(0001) beta-Ge₃N₄ surface, 4.6 Å film
functional: HSE06@PBE
computed band gap: 1.44 eV

(100) C2 Ge1 Si3 surface (I-4m2), 9.7 Å film
functional: r2SCAN meta-GGA
DOS within ~0.2 eV of E_F: 0.137 states/eV per atom

vulcanite CuTe (Pmmn), V_Te⁰, 32-atom cell
functional: r2SCAN+D3(BJ)-ATM
DOS within ~0.4 eV of E_F: 0.408 states/eV per atom

Si3C (P3m1)
functional: DFT (PBE)
DOS within ~0.4 eV of E_F: 0.182 states/eV per atom

HfSnSe₄ (hafnium tin selenide) (C2/m), 2D form, 1 layer
functional: PBE+D3(BJ)
vacuum work function: 5.77 eV

Ti₄Sb₃ (titanium antimonide) (I-43d), Sn_Sb, 1 in 12
functional: DFT (PBEsol)
substitutional energy: 0.34 eV

RbK2TaO8 (I-4)
functional: DFT-LDA
remark: doubtful: it includes the strain energy of another functional's geometry
formation energy referenced to the I-42m phases of K₃TaO₈ and Rb₃TaO₈: 2.219 meV atom⁻¹

AuFeTe₂ (gold iron telluride) (P-3m1), (10-10) slab, 7.2 Å film
functional: DFT (PBEsol)
remark: doubtful
average nearest-neighbor distance: 2.597 angstrom
distance between the top and bottom atomic planes of the slab: 5.773 angstrom
minimum nearest-neighbour distance: 2.518 angstrom

sulvanite-type Cu₃VSe₄, Seᵢ⁰, 32-atom cell, from the pure elements
functional: DFT (PBEsol)
E_form: 2.01 eV

C1 Ge1 Pb1 Te1 (P3m1), 2D form, 3 layers
functional: DFT (PBE)
DOS within ~0.2 eV of E_F: 0.244 states/eV per atom

TaVC₂ (tantalum vanadium carbide) (R-3m), Mo_Ta, 1 in 7
functional: r2SCAN meta-GGA
DOS within ~0.4 eV of E_F: 0.383 states/eV per atom

CdMnSe₂ (cadmium manganese selenide) (Cm), Hᵢ⁰, 32-atom cell
functional: r2SCAN meta-GGA
maximum host-atom displacement: 0.312 angstrom